DFT results

| Formula | Case | Functional | Net spin on the atom (in its Voronoi cell) [electrons] | Net s spin on the atom (in its PAW sphere) [electrons] | Net p spin on the atom (in its PAW sphere) [electrons] | Net d spin on the atom (in its PAW sphere) [electrons] |
|---|---|---|---|---|---|---|
| monoclinic HfO2 | oxygen vacancy neighboring a substitutional niobium impurity at the hafnium site, charge 0, spin 1/2, on the O site with 4 Hf at a mean 2.20 Å, about C1 symmetry, nucleus: Nb with 6 O at 2.04 to 2.24 Å, part of the defect and with the most spin | HSE06 | 0.806 | 0.007 | 0.008 | 0.738 |